Calculated properties

Task: estimate the r²SCAN+rVV10 on rev-vdW-DF2 geometries result for an ordered monolayer of the carboxylic acid C3H6O2 (R-COOH → RCOO* + ½ H2, R = ethyl) on bare Au(111) (remark: this kind of calculation missed its lab check; without the herringbone reconstruction).
Answer: optimal packing density among 3.92, 4.58 and 5.49 (lowest energy per molecule) 5.49 molecules/nm²

Q: What does r²SCAN+rVV10 give for BCl3 adsorbed on bare Re(0001) (coverage 0.95 per nm², intact) (remark: this method missed its lab check; at best metastable, as a reacted form is lower in r2SCAN+rVV10)?
A: The adsorption energy (negative if bound) is -2.05 eV.

Task: estimate the RPBE//r²SCAN+rVV10 result for the etch reaction LaCl3(s) + 2 HCOOH(g) → LaCl(HCOO)2(g) + 2 HCl(g) of bulk LaCl3 crystal in P63/m (remark: only r2SCAN+rVV10 has a lab check's verdict).
Answer: overall reaction energy per atom removed 1.37 eV

Q: What does r²SCAN ΔSCF on r²SCAN+rVV10 geometries give for a surface Mo atom (bonded to H and 10 Mo, and to Si of the adsorbate; level with the adsorbate-free surface's top heavy atom; one of 2 alike) beside intact adsorbed SiH2(NMe2)2 on adsorbate-free Mo(110) (adsorbate coverage of 0.89 per nm²) (remark: its lab check passed, but had no case like this)?
A: The BE(Mo 3d5/2) relative to the Fermi edge with single-line experimental calibration is 227.62 eV, the binding energy offset of the molybdenum 3d5/2 photoemission peak from the substrate's own peak is -0.28 eV, the initial-state Mo 3d5/2 chemical shift referenced to the substrate signal is -0.23 eV and the final-state (screening) contribution to the Mo 3d5/2 binding energy shift from the substrate line is -0.05 eV.